Simulation summary

HSE06 predicts that a Si vacancy near the SiO2/Si0.75Ge0.25(001) interface (Si0.75Ge0.25 strained to Si) (3.5 Å into the Si0.75Ge0.25 from interface 1, at a site bonded to 1 Ge + 3 Si) (remark: one site in one model; a nearby site is lower; a lower state of another sort isn't counted; includes a wider rearrangement of the stack; not converged with the cell's size; this method missed its lab check) has an E(-1/-2) − EV, with EV of amorphous SiO2 of 4.48 eV and a CTL (-1/-2) depth below the a-SiO2 CBM of 2.99 eV.